Simulation summary

* C₁₀H₁₀Cl₂HgN₆O₂ (space group #2): r2SCAN+rVV10 2p orbital population per N atom (occupied states) 3.6, barycentre of the filled part of the N 2p band referenced to the valence band edge E_v -4.72 eV, 1s orbital population per H atom (occupied states) 0.6, barycentre of the filled part of the H 1s band referenced to the valence band edge E_v -6.71 eV, 3p orbital population per Cl atom (occupied states) 5.6, barycentre of the filled part of the Cl 3p band referenced to the valence band edge E_v -1.60 eV
* ordered Cs₀.₈Rb₀.₂Cl (space group #71): HSE06 calculated band-gap energy 6.24 eV
* LuCo₂CmO₆ (space group #26): r2SCAN+U total magnetic moment 0.00 μB per formula unit
* Ti₂NbC₂ (space group #15): r2SCAN stiffness coefficient c11 412 GPa, stiffness coefficient c12 92.8 GPa, stiffness coefficient c13 130 GPa, stiffness coefficient c22 331 GPa, stiffness coefficient c23 89.6 GPa, stiffness coefficient c33 397 GPa
* Zr₆NbRh₅ (space group #71): r2SCAN volume-normalized absorption cross section of a small nanosphere in water (400–700 nm) 15 μm²/μm³, volume-normalized absorption cross section of a small nanosphere in water (700–1350 nm) 4.0 μm²/μm³
* La₂EuB₁₀O₁₉ (space group #5): r2SCAN Eu atomic magnetic moment μ(Eu) 6.68 μB
* CoNi5Pt6 (space group Cmmm): r2SCAN total magnetic moment per atom 0.76 μB per atom
* V₃Co₃Ga₂ (space group #160): r2SCAN highest spin moment in any atom-centred sphere 1.55 μB